DFT results

r2SCAN meta-GGA gives orthorhombic NiCa2 (space group Pnma) an average volume per atom of 29.0 Å³ per atom.